{"compound": "La(SH)₂Cl", "space_group": "P2₁/m", "method": "r²SCAN+rVV10", "ΔHf [eV/atom]": -1.46}
{"compound": "ordered Pd₂In₀.₅Al₀.₅", "space_group": "Pmn2₁", "method": "r²SCAN+rVV10", "ΔHf [eV/atom]": -0.67}
{"compound": "Co₂Mn₄O₁₁", "space_group": "P1̄", "method": "r²SCAN+U", "ρ [g/cm3]": 5.50, "energy relative to competing phases [meV per atom]": 43}
{"compound": "ZnGaAlTiN4", "space_group": "Pc", "method": "HSE06", "computed direct gap Eg^dir [eV]": 4.54, "computed band gap in the presence of spin-orbit coupling [eV]": 4.28}
{"compound": "TiBeSi", "space_group": "P6₃/mmc", "method": "r2SCAN", "ΔHf [eV/atom]": -0.55}
{"compound": "Li4Cd2As2S", "space_group": "P-3m1", "method": "r²SCAN+rVV10", "bulk modulus B0 [GPa]": 46}
{"compound": "BiZn6IO8F8", "space_group": "P2/m", "system": "(20-1) surface", "method": "r²SCAN+rVV10", "semi-local DFT ionization potential (IP) [eV]": 8.29, "electron affinity χ from a semilocal functional [eV]": 6.96}
{"compound": "MgNi₂Ge₂", "space_group": "I4/mmm", "method": "r2SCAN", "atomic volume [Å³ per atom]": 15.1}
{"compound": "YBi(BO₃)₂", "space_group": "Pmn2₁", "method": "HSE06", "computed energy gap [eV]": 4.74}
{"compound": "MnCo₅Pt₄ (510)", "space_group": "C2/m", "system": "slab: large", "method": "RPBE", "O adsorption energy (RPBE) [eV]": 0.03}
{"compound": "AlTi₂Se₄", "space_group": "Fd3̄m", "method": "r²SCAN+rVV10", "magnetic moment [Bohr magnetons per atom]": 0.00}
{"compound": "Ge", "space_group": "P6122", "experiment": "Ge (Fd-3m): cohesive energy = 4.07 eV per atom (heat of sublimation); Ge (α, Fd-3m): density = 5.32 g/cm³", "method": "r²SCAN+rVV10", "ρ [g/cm3]": 4.95, "energy relative to competing phases [meV per atom]": 60, "cohesive energy per atom [eV/atom]": 4.00}